Calculations on an isolated pair of neutral O and Cd atoms (lowest electronic state found, spin-unrestricted) with scalar-relativistic r2SCAN yield a mean-square total spin ⟨S²⟩ at a distance of 0.5 Å of 0.00, a mean-square total spin ⟨S²⟩ at a distance of 0.6 Å of 0.00, a mean-square total spin ⟨S²⟩ at a distance of 0.7 Å of 0.00, a mean-square total spin ⟨S²⟩ at a distance of 0.8 Å of 0.00, a mean-square total spin ⟨S²⟩ at a distance of 0.9 Å of 0.00 and a mean-square total spin ⟨S²⟩ at a distance of 1 Å of 0.00.
With CCSD(T)//ωB97X-D3(BJ), we obtain for Cr(OH)₂ → Cr(OH) + OH (gas phase) (remark: not checked against measurements) a BDE(0 K) of 4.31 eV.
Calculations on an O atom (bonded to 1 Ga and 3 Zn at 1.85 to 2.24 Å) in a-InGaZnO (In:Ga:Zn = 1:1:2) (defect-free, quenched sample 6) with DFT (r2SCAN) (remark: such values missed their lab check; a learned potential made the glass) yield a ¹⁷O quadrupolar coupling constant C_Q of -2.79 MHz and a quadrupole asymmetry parameter η of 0.78.
Calculations on the reaction TiBr4(g) + 5/2 [AlCl3]2(g) + 7/2 H2(g) → TiAl(s) + 4 AlBrCl2(g) + 7 HCl(g) with ωB97M(2) with measured sublimation enthalpies and rev-vdW-DF2's formation energy of the solid (remark: the same calculation in ωB97M-V missed its lab check) yield a ΔHr at 298 K of 9.89 eV.
With HSE06 on r2SCAN geometries, we obtain for an In atom (bonded to 5 O; 3.46 Å from the defect) at interstitial H (charge -1; as H on metal; nearest metals Zn at 1.7 Å, In at 1.9 Å, In at 2.9 Å, Zn at 3.1 Å and In at 3.5 Å) in a-InGaZnO (In:Ga:Zn = 5:1:3) (remark: such values missed their lab check, which had only other elements; a learned potential made the glass; usually not the lowest form at this charge; includes a lasting rearrangement of the glass) a C_Q(¹¹⁵In) of -206 MHz.
Calculations on Sc/Ta co-substituted Pca2₁ HfO₂ (Sc on 6.25% of cation sites, Ta on 6.25% of cation sites) (stress-free, one quasi-random Hf28Sc2Ta2O64 cell) with hybrid DFT (HSE06) (remark: not checked against measurements) yield a B_VRH of 214 GPa and a modulus of rigidity (Hill average) of 117 GPa.
With DFT-LDA, we obtain for O-deficient orthorhombic Pca2_1 Hf₀.₇₅Zr₀.₂₅O₂ with uncompensated vacancies on 4.69% of the O sites (stress-free, one quasi-random Hf24Zr8O61 cell, uniform polarization reversal through the tetragonal structure) (remark: not checked against measurements) a ferroelectric switching barrier of 62.3 meV per formula unit, an energy of the polarization-reversed state with respect to the starting state, for a fixed dopant arrangement of 4.5 meV per formula unit and a spontaneous polarization Ps (half the switched charge along c) of 58.5 μC/cm².
Calculations on HfCl₄ adsorption on fluorinated β-Ga₂O₃(010) (2.9 F_t and 8.7 F_br per nm²) (coverage 0.73 per nm², intact) with RPA+rSE@PBEsol//r2SCAN+rVV10 (remark: not checked against measurements; the surface is metastable, as it has a lower form; at best metastable, as a reacted form is lower in r2SCAN+rVV10; a bond of the surface opens) yield an adsorption energy, negative when adsorption is favourable of -2.37 eV.
With HSE06 ΔSCF on r2SCAN+rVV10 geometries, we obtain for a C atom (in C6H17HfN2O; bonded to 3 H and C; one of 2 alike) of the adsorbed product of the step O-Hf(NEtMe)3* + H2O → O-Hf(NEtMe)2(OH)* + HNEtMe (earlier: Hf(NEtMe)4 binds at O-H and loses NEtMe as HNEtMe) on hydroxylated α-Al2O3(0001), with 15.3 bridging OH per nm² (coverage 0.73 per nm²) (remark: not checked against measurements; the product may have lower forms) a carbon 1s core-electron binding energy shift (ΔCEBE) from the C site with 3 H and one C as bonded neighbours in an isolated TEMAH molecule of -1.35 eV.
Calculations on the reaction Ru(tmm)(CO)3 → Ru(tmm)(CO)2* + CO* (Ru(tmm)(CO)3 = tricarbonyl(trimethylenemethane)ruthenium) at a full inhibitor layer of methanesulfonic acid (bound by MeSO3H → CH3SO3* + ½ H2; 5.7 per nm²), less one molecule per cell, on clean Ru(0001) (1.57 nm² cell) with rev-vdW-DF2//r2SCAN+rVV10 (remark: not checked against measurements; a structure isn't fully relaxed; a surface atom is drawn up, over an unknown barrier; from a constrained structure, not a true saddle; the inhibitors move aside, over an unknown barrier) yield a transition-state level, with the zero of energy at the separated reactants of 3.53 eV, an activation barrier relative to the adsorbed state of 4.08 eV and a change in transition-state energy due to the inhibitor (inhibited − uninhibited, most favorable site on each) of 6.87 eV.
With rev-vdW-DF2, we obtain for Ta(C2H5)Cl4 adsorbed on Al-terminated Al3Ta(110) a q_ads (Bader) of -1.77 e, an adsorbate-induced work function change, one adsorbate per 1.4 nm² of 0.47 eV and a highest unscaled harmonic adsorbate frequency ω_max of 2997 1/cm.
With PBE0-D3(BJ)//ωB97X-D3(BJ), we obtain for dissociative electron capture by Re(OH)₂ in the gas phase giving Re(OH) + OH⁻ (remark: not checked against measurements; a ground state's spin is unsure) a thermochemical threshold at 0 K of 2.95 eV.
With scalar-relativistic MP2, we obtain for an isolated pair of neutral P and Bi atoms (lowest electronic state found, head-on collision, by centre-of-mass energy) (remark: not checked against measurements; lacks spin-orbit coupling, which matters here) an internuclear separation at closest approach for E = 1 eV of 1.830 angstrom, an internuclear separation at closest approach for E = 3 eV of 1.760 angstrom, an internuclear separation at closest approach for E = 10 eV of 1.609 angstrom, an internuclear separation at closest approach for E = 30 eV of 1.394 angstrom and an internuclear separation at closest approach for E = 100 eV of 1.104 angstrom.
Calculations on H impurity replacing O at the 180° DW on (010) in the polar o-phase (Pca2_1) of Hf₀.₅Zr₀.₅O₂ (with the tetragonal pattern kept and the polar layers in register, cations ordered in planes that alternate along c, charge +1, defect at (0.25, 0.75, 0.25) of the non-polar parent's cell, 3-fold O site, one defect per 53 Å² of wall) with r2SCAN on r2SCAN+rVV10 geometries (remark: not checked against measurements; uncorrected for its images' field, which can attract the wall) yield an E_bind (defect–wall, positive when attractive) of 0.055 eV and a magnitude of the energy change of the defect from one domain to the other of 0.018 eV.
Calculations on the gas-phase dissociative electron attachment e⁻ + Hf(NMe2)3(OH) → Hf(NMe2)3⁻ + OH with r2SCAN-D4//ωB97X-D3(BJ) (remark: not checked against measurements) yield a thermochemical threshold at 0 K of 5.55 eV.
With HISS, we obtain for Hg_Zr in baddeleyite (ZrO₂) (net spin 0 μB at charge 0 and 1 μB at charge -1, in a metastable form at charge -1) (remark: one charge is never the lowest (negative U); the host also self-traps holes; such barriers missed their lab check, and real ones can be far lower) a ΔEb for hole capture, q = -1 (classical, from potential energy curves along the configuration coordinate) of 2.05 eV and a ΔEb for h⁺ capture (Marcus), initial charge state -1 of 1.80 eV.
Calculations on the 11 O atoms (those within 4 Å of the defect) at an O vacancy (charge +2; the missing O was bonded to 2 In, 1 Ga and 1 Zn; nearest metals Ga at 2.2 Å, In at 2.3 Å, In at 2.6 Å, Zn at 3.7 Å and Zn at 3.7 Å) in underdense amorphous InGaZnO₄ of density 5.53 g/cm³ with DFT (r2SCAN) (remark: not checked against measurements; a learned potential made the glass; includes a lasting rearrangement of the glass; without the cell's charged background, about 0.2 eV higher per unit of positive charge) yield an average defect-induced change in the initial-state O 1s binding energy of the same atoms of 0.15 eV.
Calculations on an O atom (of a hydroxyl; neighbours Zn at 1.98 Å (which has 4 O), In at 2.06 Å (5 O); H at 0.985 Å; 0.99 Å from the defect) at interstitial H (charge +1; as a hydroxyl; nearest metals Zn at 2.3 Å, Ga at 2.5 Å, Zn at 2.5 Å, In at 2.6 Å and Zn at 2.9 Å) in a-InGaZnO (In:Ga:Zn = 1:1:4) with r2SCAN with a full core hole (remark: such values missed their lab check; a learned potential made the glass; includes a lasting rearrangement of the glass) yield an O K-edge XAS onset shift vs. the same atom in the defect-free structure of 1.53 eV and a shift of the intensity-weighted mean energy of the O K-edge absorption vs. the same atom with the defect absent of 1.16 eV.
With optB88-vdW//rev-vdW-DF2, we obtain for adsorbed CH₃C(O)CC(CH₃)O on Al/Ni-terminated NiAl(110) (remark: the same calculation in rev-vdW-DF2 missed its lab check) an energy of formation from CH₄(g), H₂O(g) and H₂(g) of 4.02 eV.
Calculations on SiClF₃* on tetragonal MoSi₂(110) (Mo/Si termination) with rev-vdW-DF2 (remark: this method missed its lab check on binding energies) yield a Gibbs free energy change on adsorption (harmonic) at 200 °C and 10 Pa of 0.72 eV, a Gibbs free energy change on adsorption (harmonic) at 300 °C and 10 Pa of 0.95 eV and a Gibbs free energy change on adsorption (harmonic) at 400 °C and 10 Pa of 1.18 eV.
Calculations on [MoOCl₂(H₂O)₃] in aqueous solution (distorted octahedral, singlet) with B3LYP-D4/C-PCM with no outer waters yield an O–H bond length of the H with the most positive partial charge of 0.973 angstrom, a zero-point energy correction of 209.0 kJ mol⁻¹ and a number of atoms coordinated to Mo of 6.
With PBE0-D3(BJ) on r2SCAN+rVV10 geometries, we obtain for the reaction Si-Si + H2 → Si-H + H-Si of one molecule with one Si-Si bond in hydrogenated amorphous silicon carbide (SiC:H) with 42% H (modelled as Si40C44H60) (at one 2.28 Å bond picked as typical, with the attacked Si bonded to 2 C and 2 Si, and the leaving Si to 3 C and 1 Si at angles of 103°, 112° and 117° to the bond) (remark: the same calculation in r2SCAN+rVV10 missed its lab check on reaction energies; the glass is a bond-switching model) a reaction energy relative to the gas-phase molecule and the pristine glass (negative = exothermic) of 0.79 eV.
Calculations on Re(OH)₂ → Re(OH) + OH (gas phase) with r2SCAN-D4//ωB97X-D3(BJ) (remark: not checked against measurements; a ground state's spin is unsure) yield a BDE(0 K) of 4.64 eV.
Calculations on Na_C in diamond (C) (neutral, 3 unpaired electrons) with DFT (r2SCAN) (remark: rough, as a distortion around the defect is nearly unstable) yield a k_stretch(Na–C) for the 4 nearest C atoms of 19.0 eV/Å².